DFT results

crystal, system, method, remark, shortest pseudocubic lattice parameter [Å], median of the three pseudocubic lattice parameters [Å], longest pseudocubic axis [Å]
"HfO2 in the antipolar Pbca structure, dual-substituted on the cation sublattice with 6.25% Lu and 6.25% Ta", "stress-free, one quasi-random Hf28Lu2Ta2O64 cell", PBEsol, not checked against measurements, 4.995, 5.051, 5.219
Ce-doped polar orthorhombic ZrO2 (Pca2₁) with Ce on 6.25% of cation sites, "clamped to the polar phase's (111) plane at -3% biaxial strain, in its own lowest orientation, one quasi-random Zr30Ce2O64 cell", PBEsol, not checked against measurements, 5.040, 5.060, 5.199